## MgPt6Al8 [R-3, #148]
r²SCAN results
L*: 69
redness (a*): 3
color parameter b*: -6
chroma (C*_ab): 7

## AgReCl6 [R-3]
r²SCAN results
formation enthalpy: -0.77 eV/atom

## AcCu2GaS4 [I222, #23]
r²SCAN results
theoretical band-gap energy: 0.87 eV

## Mg3Pd4As [R-3m]
r²SCAN results
electron occupation of the 4d subshell per palladium atom: 9.5
occupied Pd 4d band centre relative to E_F: -3.23 eV
electron occupation of the 4s subshell per arsenic atom: 1.7
occupied As 4s band centre relative to E_F: -11.44 eV
electron occupation of the 4p subshell per arsenic atom: 3.9
occupied As 4p band centre relative to E_F: -4.24 eV

## C12H10CdCl2N2O6 [P21/c, #14]
r2SCAN+rVV10 shifted to the HSE06 gap results
lowest photon energy with direct absorption coefficient α_dir ≥ 1 μm⁻¹: 5.01 eV
theoretical absorption onset relative to the band gap: 0.41 eV
lowest photon energy with direct absorption coefficient α_dir ≥ 10 μm⁻¹: 5.07 eV
optical absorption coefficient for vertical transitions at a wavelength of 589 nm: 0.00 per μm
ideal solar cell efficiency for a 0.5 μm thick absorber with direct absorption only: 0.0 %

## C2H10As2N2O4 [C2/c]
r2SCAN+rVV10 shifted to the HSE06 gap results
real part of the refractive index at 589 nm with the electric field 6° off the a axis: 1.69
589 nm index of refraction with vibration direction nearly normal to (001): 1.76
refractive index for 589 nm light polarised parallel to the b-axis: 1.76

## Sr4ZnGa [P4/mmm]
r2SCAN+rVV10 results
ε_2 at 3 eV excluding the intraband (Drude) term: 3.6
ε_2 at 5 eV excluding the intraband (Drude) term: 3.4

## LaNi2Cu9 [I41/amd, #141]
r²SCAN results
magnitude of C_Q(Ni): 7.67 MHz
highest Ni NQR frequency: 4.21 MHz

## MoNi2Ir [I-4m2, #119]
r²SCAN results
density of states at the Fermi level with spin-orbit coupling: 0.79 per eV per atom

## AsF5 [I4/m]
r2SCAN+rVV10 results
theoretical band-gap energy: 5.08 eV

## RhAsTe [Pca21, #29]
r²SCAN results
VB1–VB2 splitting: 0.28 eV

## K2BaCaSb2 [Pmc21, #26]
r2SCAN+rVV10 results
electron occupation of the 3p subshell per potassium atom: 6.0
normalized first moment of the occupied K 3p projected density of states about the VBM: -14.57 eV
electron occupation of the 5p subshell per barium atom: 6.0
normalized first moment of the occupied Ba 5p projected density of states about the VBM: -13.26 eV
electron occupation of the 5s subshell per antimony atom: 1.8
normalized first moment of the occupied Sb 5s projected density of states about the VBM: -7.62 eV